| formula | symmetry | case | theory | ΔEf [eV] |
|---|---|---|---|---|
| WSTe | P-3m1 | neutral Te-site vacancy (V_Te), biaxial ε∥ = -2.25%, (0001) plane in the ordered lattice's basis, cell size 24 atoms, μi at pure-element values | PET-MAD-S 1.6+D3(BJ) (machine-learned potential) | 1.53 |